Calculated properties

Q: What does r2SCAN give for the H–H complex (H_i–H_i) in alpha-quartz germanium(IV) oxide [P3121] (charge 0, C2 symmetry, local vibrational mode: the 3rd highest of 5, a rattling of H2 mixed with its rotation, which is far from harmonic, in a phonon gap)?
A: The KE(H)/KE(mode) for one of the defect's two H atoms is 0.83, the mode kinetic energy fraction on the second of the defect's two H atoms is 0.13 and the polar angle θ of the displacement relative to c (one H of the two in the defect) is 70 deg.

Task: estimate the r2SCAN result for the As–B complex (AsN–BGa) in wurtzite gallium mononitride [P63mc] (charge +2, C1 symmetry, local vibrational mode: the 3rd highest of 8, mostly of atoms other than the defect's B) (remark: may lie within the host's longitudinal optical band).
Answer: normalized kinetic energy distribution (KED) weight in the mode for a neighboring N atom 1.53 Å away from the defect's B 0.31, normalized kinetic energy distribution (KED) weight in the mode for a neighboring N atom 1.54 Å away from the defect's B 0.30, normalized kinetic energy distribution (KED) weight in the mode for a neighboring N atom 1.55 Å away from the defect's B 0.20 and KE(defect B)/KE(mode) 0.08